* clean Cu(111), C atom (bonded to 3 H and Si; one of 3 alike) of intact adsorbed SiMe3(OH), surface coverage 1.14 nm⁻²: PBEsol ΔSCF on r²SCAN+rVV10 geometries (remark: not checked against measurements; the hole is probably overscreened in this small cell) core-level C 1s binding-energy shift (relative to C bonded to 3 H and Si in gaseous SiMe3(OH), after adding the adsorbate-free surface's work function) -0.80 eV
* GaAs, substitutional magnesium on the gallium site adjacent to an arsenic monovacancy, charge +1, spin 1/2, about C3v symmetry, nucleus: Ga with 4 As at 2.45 to 2.46 Å, 7.8 Å from the atom with the most spin, mean of 6 alike: PBEsol on HSE06 geometries (remark: this charge is never the stable one; not fully relaxed) local spin population from Voronoi analysis 0.002 electrons
* α-Al2O3, substitutional germanium on the aluminum site, net magnetization 0 μB (q = -1), 1 μB (q = -2): HSE06 (remark: one charge is never the lowest (negative U); from an extrapolated curve; such barriers missed their lab check, and real ones can be far lower) ΔE_b for e⁻ capture (Marcus), initial charge state -1 0.30 eV
* a-InGaZnO4 (low density, 5.24 g/cc), Zn atom (neighbours O at 1.95, 2.03 and 2.09 Å; H at 1.53 Å; nearest metal Zn at 2.96 Å; 1.53 Å from the defect) at an O vacancy with one H 4.2 Å away (charge -1; as H on metal; the missing O was bonded to 2 In and 1 Zn; the metals nearest to the vacant site are In at 1.6 Å, In at 1.8 Å, Zn at 2.2 Å, Zn at 2.6 Å and In at 3.4 Å): HSE06 ΔSCF on r²SCAN geometries (remark: not checked against measurements; a learned potential made the glass; metals trap two of the electrons, and in HSE06 such forms are almost never as stable as charge +1; without the cell's charged background, about 0.2 eV higher per unit of positive charge) core-electron binding energy shift ΔCEBE of Zn 2p from the Zn mean in the defect-free film 0.12 eV
* zinc-blende InP (F-43m), Mg on In's site next to P on In's site, charge 0, C1 symmetry, local vibrational mode: the 12th highest of 12 found about its light atoms, in a phonon gap: r²SCAN (remark: further local modes may be missing) fraction of the mode's kinetic energy on one P atom 2.25 Å from the defect P atom 0.03, angle between ⟨110⟩ and the displacement of the defect P atom 19 degrees
* anatase TiO2 (I41/amd), N on O's site, net spin 1 μB at charge +2 and 0 μB at charge +1, in a metastable form at charge +1: HSE06 + one-dimensional multiphonon theory (remark: one charge is never the lowest (negative U); it has rearranged away from the named sites; a lower electronic state was found; one vibration describes it poorly; the host also self-traps holes; such values missed their lab check badly, and real capture can be far faster) hole-capture cross section of the +1 charge state at 300 K, direct multiphonon process 2.7e-22 cm², hole-capture cross section of the +1 charge state at 150 K, direct multiphonon process 3.9e-23 cm², hole-capture cross section of the +1 charge state at 450 K, direct multiphonon process 1.6e-21 cm², direct multiphonon hole capture coefficient at 300 K for the defect in charge state +1 2.6e-15 cm³/s, E_a(σ_p) near 300 K, q = +1 before capture 0.10 eV
* isolated Ir atom adsorbed on 1L-WS2 at +3% biaxial strain: HSE06//r²SCAN+rVV10 (remark: the same calculation in r2SCAN+rVV10 missed its lab check on barriers) minimum activation energy for surface diffusion by hopping 1.052 eV
* a free-standing (110) film of 6 cation layers cut from rutile (P42/mnm) TiO2, 2×1 cell, bare, doped with 1 Ta for Ti and 1 N for O per 38 Å² cell, dopants in the outermost cation layer: PBEsol on r²SCAN+rVV10 geometries (remark: the same calculation in r2SCAN+rVV10 missed its lab check) E_seg relative to the middle of the film (negative means favorable) -0.344 eV per Ta
* amorphous Ta2O5 with 4.7 OH/nm², reaction O-Zr(NEtMe)3* + H2O → O-Zr(NEtMe)2(OH)* + HNEtMe (co-reactant's ligand exchange; following O-H* + Zr(NEtMe)4 → O-Zr(NEtMe)3* + HNEtMe; the grafted Zr is bonded to one O and one OH of the surface), 1.27 nm² supercell: RPBE//r²SCAN+rVV10 (remark: r2SCAN+rVV10 missed its lab check on barriers; a barrierless path may exist; a higher saddle may lie on the way; a lower path may exist; one patch of a glass that a learned potential made; other bonds change too; the saddle covers only a later part of the step) activation energy from the start of the reaction path -0.08 eV, ΔE_TS with reactants at infinite separation as reference -0.58 eV
* gaseous AlH2(NHtBu), name: (tert-butylamido)dihydridoaluminium: binary-encounter-Bethe (BEB) theory on G0W0 levels//ωB97X-D3(BJ) (remark: not checked against measurements) σ_ion (total, electron impact, 70 eV) 18.1 Å², σ_ion (total, electron impact, 100 eV) 17.4 Å², σ_ion (total, electron impact, 200 eV) 13.5 Å², σ_ion (total, electron impact, 500 eV) 7.78 Å², σ_ion (total, electron impact, 1000 eV) 4.68 Å²
* reaction of the HF2⁻ anion with Sc(OH)2(H2O)–NHSc(OH)2(H2O) (model compound for ScN) that cleaves the Sc–N linkage in water, pathway with the entering group first bound to the metal, at 1 M etchant with 3 more explicit waters: r²SCAN-D4/SMD//B3LYP-D4 (remark: this method missed its lab check; the metal has fewer neighbors than in many solids, so may react far more easily than its film; the metal may hold too few waters; ωB97M-V's barriers on metals are below measured ones; forms with a further bridge, which can be much lower, were left out) Gibbs free energy of activation ΔG‡ at 25 °C for the greatest climb from the reactants or any previously reached minimum 33.4 kJ mol⁻¹, decadic logarithm of the Eyring–Polanyi rate per bond in s⁻¹ at 25 °C with etchant at 1 mol dm⁻³ 6.9
* hydroxylated α-cristobalite SiO2(101) (single silanols, 4.9 OH/nm²), band of the antisymmetric Ti-Cl stretch of Cl bonded to Ti (mixed with the bend of OH bonded to Hf and Ti; Hf-O stretch of OH bonded to Hf and Ti; the higher in wavenumber of 2 such; one mode per cell) at the reacting site after the step Hf-O-H* + TiCl4 → Hf-O-TiCl3* + HCl (earlier: HfCl4 binds at O-H and loses Cl as HCl, then H2O replaces the grafted group's Cl with OH, releasing HCl (three times)), 1.6 nm² surface cell: rev-vdW-DF2 (remark: the product may have lower forms) average length of the stretching bonds 2.221 Å
* scission of SiH3CH3* into CH3* and SiH3* on Si-terminated TiSi2 (111) in the C54 structure, precovered with 4.4 CH3CH(CH3)O per nm², supercell area of 1.36 nm²: rev-vdW-DF2 (remark: the layer has a lower arrangement that the search missed; the surface itself rearranges; counts from the reactant's rearranged layer; the top may be too high, as its layer is in a higher form than the reactant's; the search may have missed a lower arrangement of the layer) C-Si bond length in the transition state (breaking bond) 2.27 Å, magnitude of the imaginary vibrational wavenumber at the saddle point, slab kept rigid 193 cm-1, net Bader charge of the adsorbate at the transition state -0.88 e, ZPVE correction to the forward barrier height -0.02 eV
* m-HfO2, substitutional strontium on the hafnium site adjacent to copper at an interstitial site, charge 0, spin 1/2, about C1 symmetry, nucleus: Sr with 7 O at 2.27 to 2.48 Å, part of the defect, 3.04 Å from the atom with the most spin: r²SCAN on HSE06 geometries (remark: the isotropic part lacks core polarization) strontium-87 Fermi-contact hyperfine coupling 1.10 MHz, dipolar hyperfine coupling constant T of ⁸⁷Sr (A∥ = a_iso + 2T) 0.03 MHz
* oxygen vacancy in amorphous indium–gallium–zinc oxide (In:Ga:Zn atomic ratio 3:2:1): HSE06 (relaxed in HSE06) + transition-state theory with r²SCAN prefactors (remark: a learned potential made the glass; not checked against measurements) sample-to-sample σ of the diffusion activation energy E_a(D), charge +2, temperature range 100–400 °C 0.23 eV
* gas-phase protolysis Pt(acac)2 + H2O2 → Pt(acac)(OOH) + Hacac, Hacac: acetylacetone (enol), acac: acetylacetonate: PBE0-D3(BJ)//ωB97X-D3(BJ) (remark: the same calculation in ωB97M-V missed its lab check on transition metals' reaction enthalpies) enthalpy of reaction at 298 K 129.0 kJ mol⁻¹
* CHC* → CH* + C* on Al/Cu-terminated θ-CuAl2(101): RPBE//rev-vdW-DF2 (remark: the saddle has no imaginary mode on a rigid slab; the surface itself rearranges) transition-state energy relative to the adsorbed reactant 1.16 eV
* Ge–O rupture in Ge(GeH3)3–OGeH3 by H3PO4 in aqueous medium (cluster model, native GeOx), 1 M etchant, 3 more waters treated explicitly, associative channel: r²SCAN-D4/SMD//B3LYP-D4 (remark: this method missed its lab check; the change with temperature is unreliable) decadic logarithm of the Eyring–Polanyi rate per bond in s⁻¹ at 80 °C with etchant at 1 mol dm⁻³ 1.8, decadic logarithm of the Eyring–Polanyi rate per bond in s⁻¹ at 160 °C with etchant at 1 mol dm⁻³ 2.1
* unfunctionalized RuAl(110), ordered monolayer of the thiol C4H10S (R-SH → RS* + ½ H2, R = butyl), 3.99 molecules/nm², 1 per cell: rev-vdW-DF2 (remark: this kind of calculation missed its lab check; r2SCAN+rVV10's magnetism here may be an artefact; such changes were mostly too negative) coating-induced work function change -1.25 eV
* Mo (Im-3m), F-N complex (off-center substitutional F at the Mo site, interstitial N), 108-atom host supercell: PBEsol on rescaled r²SCAN geometries (remark: not checked against measurements; may include binding to the vacancy beside F; the interaction reaches far, so further shells and periodic images may matter; only an order of magnitude, with no vibrational entropy) base-10 logarithm of the mass-action constant for pair formation at 100 °C (dilute solution, concentrations per host atom) 25.2, base-10 logarithm of the mass-action constant for pair formation at 400 °C (dilute solution, concentrations per host atom) 13.7
* a-InGaO (In:Ga = 1:2), O atom (bonded to 1 In and 2 Ga; 2.71 Å from the defect) at interstitial H (charge -1; as H on metal; nearest metals Ga at 1.7 Å, Ga at 1.9 Å, In at 3.3 Å, Ga at 3.4 Å and Ga at 3.4 Å): r²SCAN (remark: not checked against measurements; a learned potential made the glass; usually not the lowest form at this charge; without the cell's charged background, about 0.2 eV higher per unit of positive charge; with the core hole its sign may differ) ΔE_B(O 1s, initial state) with respect to the pristine-film O average -0.19 eV, O 1s binding energy shift in the initial-state approximation, relative to the same atom without the defect -0.04 eV
* thermally driven ALD of Ni on Ni(111) with nickel 2,4-pentanedionate, Ni(C5H7O2)2, followed by O3, doses: 10 Pa for 2 s then 100 Pa for 10 s, with 5 s purges, acac: acetylacetonate: a mean-field microkinetic model on rev-vdW-DF2 (worse than guessing on published processes) (remark: this model missed its lab check; the growth of metal is probably false, as such processes give oxides; may miss an oxide, with no Hubbard U; the model has no sink for the precursor's carbon, so any that stays limits growth; saturation is unsure, as dense layers rebuild the surface; rests on which adsorbates are assumed to crowd each other; the precursor may go on decomposing, so the real window may end far lower; the film may be impure) lower bound of the atomic layer deposition temperature window, scanned over 50–400 °C 175 °C
* HfZrO4 (Pc), substitutional lanthanum on the zirconium site adjacent to substitutional tungsten on the hafnium site, polar orthorhombic phase, Hf and Zr in alternate (001) planes, charge -2, spin 3/2, about C1 symmetry, nucleus: O with 1 Hf at 2.03 Å and 2 Zr at 2.04 to 2.15 Å, 2.85 Å from the atom with the most spin: DD-PBE0 on HSE06 geometries a_iso(¹⁷O) -10.0 MHz, anisotropic part b of the ¹⁷O hyperfine interaction (A∥ = a_iso + 2b) -0.99 MHz, local spin population from Voronoi analysis 0.041 electrons
* amorphous SiO_x (x = 1.75) in a supercell of composition Si40O70, reaction Si-Si + NH3 → Si-NH2 + H-Si of one molecule with one Si-Si bond, single site chosen for a low-energy TS: bond length 2.37 Å, Si under attack bound to 3 O and 1 Si, departing Si bound to 3 O and 1 Si with angles of 107°, 110° and 112° to that bond: rev-vdW-DF2 on r²SCAN+rVV10 geometries (remark: the same calculation in r2SCAN+rVV10 missed its lab check on reaction energies; the glass is a bond-switching model) net reaction energy E_rxn (reference: molecule in vacuum and empty glass matrix, negative values favorable) -0.49 eV
* interstitial hydrogen near the interface between amorphous HfO2 and monolayer MoS2, ML MoS2, d = 0.4 Å from interface 2, coordinated by 1 O for q = +1 and by 1 Hf for q = -1: r²SCAN+rVV10 (remark: one site in one model; one charge is only metastable; the same calculation in HSE06 missed its lab check) thermodynamic charge transition level ε(+1/0) relative to the valence band maximum of monolayer MoS2 3.75 eV, thermodynamic charge transition level ε(+1/-1) relative to the valence band maximum of monolayer MoS2 2.52 eV
* a-In–Ga–Zn–O with cation ratio In:Ga:Zn = 1:4:1, Zn atom (bonded to 5 O; 3.14 Å from the defect) at an O vacancy (charge 0; the missing O was bonded to 1 In, 2 Ga and 1 Zn; nearest metals Ga at 1.5 Å, Zn at 1.8 Å, In at 2.3 Å, Ga at 2.8 Å and Zn at 3.1 Å): LAK on r²SCAN geometries (remark: such values missed their lab check; a learned potential made the glass) electric quadrupole interaction constant C_Q(⁶⁷Zn) -19.9 MHz
* reaction N2H4* → 2 NH2* on Ru(10-15) precovered with 2.2 tmm per nm², 1.35 nm² cell, tmm: trimethylenemethane: harmonic transition-state theory on optB88-vdW//rev-vdW-DF2 (remark: the same calculation in rev-vdW-DF2 missed its lab check on clean surfaces' barriers; the layer rearranges into a lower form than its reference; the layer has a lower arrangement that the search missed; counts from the reactant's rearranged layer; the search may have missed a lower arrangement of the layer) log10 k_fwd (s⁻¹) at 200 °C 9.1, log10 k_fwd (s⁻¹) at 300 °C 9.9, log10 k_fwd (s⁻¹) at 400 °C 10.4
* (methylcyclopentadienyl)trimethylplatinum on pristine tantalum (110), non-dissociative adsorption, θ = 0.81 nm⁻²: vdW-DF2 (remark: partly dissociated, with a bond stretched by over 18%; at best metastable, as a reacted form is lower in r2SCAN+rVV10) shortest Pt(adsorbate)-Ta(surface) bond length 2.77 Å
* AlN(10-10), with one NH2 on each top Al and one H on each top N, W atom (bonded to 6 F, and to N of the surface) of intact adsorbed WF6, coverage 1.08 per nm²: PBEsol ΔSCF on r²SCAN+rVV10 geometries (remark: not checked against measurements; at best metastable, as a reacted form is lower; a bond of the surface opens; less sure, as electrons probably drifted into a level that the hole pulls down; less sure for a transition metal in a compound) W 4f7/2 chemical shift referenced to the tungsten atom bonded to 6 F in the free WF6 molecule -5.23 eV
* homogeneous gas reaction in which IrCl(CO)3 oxidatively adds SiH2Cl2 to afford IrH(SiHCl2)Cl(CO)3: ωB97M-V//ωB97X-D3(BJ) κ_Eck at 100 °C for the highest-lying TS 1, κ_Eck at 200 °C for the highest-lying TS 1, κ_Eck at 300 °C for the highest-lying TS 1, κ_Eck at 400 °C for the highest-lying TS 1
* Hf0.5Zr0.5O2 (polar orthorhombic Pca2₁) doped with Lu on 6.25% of the cation sublattice and charge-balanced by vacancies on 1.56% of O sites, -2% biaxially strained (001) film, disorder represented by a single Hf15Zr15Lu2O63 SQS, concerted polarization flip via Pbcm as the oxygens pass between cations from one side of their plane to the other: HSE06 on r²SCAN+rVV10 geometries calculated band-gap energy (at the transition state) 4.62 eV
* unfunctionalized RuO2(110), ordered monolayer of C6H6O (R-OH → RO* + H*, R = phenyl, H* on a surface anion), 5.1 molecules/nm², 2 per cell: rev-vdW-DF2 (remark: this kind of calculation missed its lab check; r2SCAN+rVV10's magnetism here may be an artefact; such changes were mostly too negative; without spin, though the layer may be magnetic) coating-induced work function change -2.05 eV